Computed values

Task: estimate the r²SCAN+rVV10 result for Pd5C3Bi in C2.
Answer: net spin moment 0.0 μB/atom

Q: What does DFT-r2SCAN give for Li2VMo3N6 in P6_3/mcm?
A: The density is 6.64 g/cm3, the decomposition energy (negative if stable) is -64 meV/atom, the cohesive energy of the solid is 5.40 eV atom⁻¹ and the DOS(EF) is 0.05 per eV per atom.

Q: What does r²SCAN+U give for KNiO2 in C2/m?
A: The formation enthalpy is -1.2 eV atom⁻¹.

Task: estimate the DFT-r2SCAN result for RbTi2As2 in I4/mmm.
Answer: net spin moment 0.0 μB/atom

Q: What does DFT-r2SCAN give for ScHf2N in P2/m?
A: The cell volume per atom is 17 Å^3/atom.

Task: estimate the DFT-r2SCAN result for calcium sulfate in P-6.
Answer: density 3.09 g/cm3, decomposition energy (negative if stable) 523 meV/atom and cohesive energy of the solid 4.60 eV atom⁻¹
Experimentally, CaSO4 (Cmcm) has a density of 2.96 g/cm³ (anhydrous) and a cohesive energy of 2887.8 kJ/mol, or 4.9883 eV per atom (298 K, enthalpy of atomisation at 298.15 K).

Q: What does DFT-r2SCAN give for Mn4IrPd3 in P4mm?
A: The cell volume per atom is 15 Å^3/atom.

Task: estimate the r²SCAN+U result for HfV4O6 in C2/m.
Answer: formation enthalpy -2.5 eV atom⁻¹